{"compound": "cubic In2O3", "system": "substitutional Er on the In site, at the 24d position, 6 × O at ⟨d⟩ = 2.19 Å, all Δμ = 0 relative to the elements", "method": "hybrid DFT (HSE06)", "remark": "the guest's 4f shell is frozen; not checked against measurements", "formation energy for EF in the middle of the band gap [eV]": -4.82, "energetically most favorable charge state, Fermi level halfway between VBM and CBM [e]": 0.00, "defect formation energy of the 0 charge state for EF at the valence band edge [eV]": -4.82}
{"compound": "amorphous indium gallium zinc oxide with an atomic ratio of In:Ga:Zn = 2:3:1", "system": "O atom (bonded to 2 In and 1 Ga; 3.16 Å from the defect) at an O vacancy holding one H (charge -1; as H on metal; the missing O was bonded to 1 In and 2 Ga; nearest metals Ga at 2.0 Å, In at 2.1 Å, Ga at 2.2 Å, Ga at 2.6 Å and Ga at 3.4 Å)", "method": "HSE06 on r2SCAN geometries", "remark": "such values missed their lab check; a learned potential made the glass; it may ionize in a larger cell; metals trap two of the electrons, and in HSE06 such forms are almost never as stable as charge +1", "¹⁷O C_Q [MHz]": 4.94}
{"compound": "2H-MoSe2", "space_group": "P63/mmc, No. 194", "system": "substitutional Y on the Mo site", "method": "r2SCAN+rVV10", "remark": "the spin is unsure", "unpaired-electron count n_unp at a net charge of -2": 1, "unpaired-electron count n_unp at a net charge of -3": 0.0, "μ_Y in the PAW sphere at defect charge state q = -2 [μB]": 0.06}
{"compound": "W_5 cluster on an h-BN monolayer", "system": "lowest-energy 3D or upright configuration", "method": "r2SCAN+rVV10", "minimum W-W interatomic distance in the cluster [angstrom]": 2.27, "d_min to surface N [angstrom]": 2.31, "cluster charge by Bader (QTAIM) partitioning [e]": 0.46, "net spin magnetization of the cluster by Hirshfeld partitioning [μB]": 1.9, "cluster/support interaction energy with the isolated cluster kept at its adsorbed geometry (positive for attraction) [eV]": 1.83}